Computed values

the reaction CH3C(CH3)O* + O* → CH3C(CH2)O* + OH* on Mo(110) by r²SCAN+rVV10//rev-vdW-DF2 (remark: the same calculation in rev-vdW-DF2 missed its lab check) => activation barrier from the separately adsorbed reactants 1.34 eV
step from cyclo[C(CHCH₃)CHCHCHCH]* and O* (initial state) to cyclo[C(CHCH₂)CHCHCHCH]* and OH* (final state) on the Ru(101̄1) facet by rev-vdW-DF2 (remark: this method missed its lab check) => activation barrier from the separately adsorbed reactants 1.20 eV
the reaction cyclo[CCCH2CH2CH(O)CHCH2CH2]* + O* → cyclo[CCCH2CH2CCH(O)CH2CH2]* + OH* on Ir(211) by r²SCAN+rVV10//rev-vdW-DF2 (remark: the same calculation in rev-vdW-DF2 missed its lab check; a lower path, on which other bonds change too, may exist; a much lower path may exist) => activation barrier from the separately adsorbed reactants 2.57 eV
surface reaction CH₂C* + O* ⟶ CHC* + OH* on the Pt(111) slab by RPBE//rev-vdW-DF2 => activation barrier from the separately adsorbed reactants 1.48 eV